Compound; Space group; Method; Result
Mg30NiMnO32; P4/mmm; hybrid DFT (HSE06); calculated band gap 4.2 eV
SnInAu4Sb2; I4/mmm, no. 139; DFT (r2SCAN); "interband ε2 (0.5 eV) 59; interband ε2 (0.75 eV) 37; interband ε2 (1 eV) 27; interband ε2 (1.25 eV) 27; interband ε2 (1.5 eV) 29; interband ε2 (2 eV) 26"